Simulation summary

monoclinic HfO<sub>2</sub>, nitrogen at an interstitial site (N<sub>i</sub>), net spin 1 μB at charge 0 and 0 μB at charge -1 by DD-r2SCAN -> mass-weighted structural difference ΔQ = (Σ m<sub>i</sub> ΔR_i²)^½ between charge states 0 and -1 4.01 amu^½ Å, max. atomic displacement, 0/-1 0.40 angstrom